Calculated properties

Calculations on Ir in #225 ([111] tensile deformation with full transverse and shear relaxation) with DFT (r2SCAN) (remark: past the first instability in r2SCAN) yield a separation of the neighboring iridium atoms pulled apart most under tensile loading to 10% strain of 2.889 Å, a separation of the neighboring iridium atoms pulled apart most under tensile loading to 12.5% strain of 2.933 Å, a separation of the neighboring iridium atoms pulled apart most under tensile loading to 15% strain of 2.978 Å, a separation of the neighboring iridium atoms pulled apart most under tensile loading to 17.5% strain of 3.023 Å, a separation of the neighboring iridium atoms pulled apart most under tensile loading to 20% strain of 3.069 Å and a separation of the neighboring iridium atoms pulled apart most under tensile loading to 22.5% strain of 3.115 Å.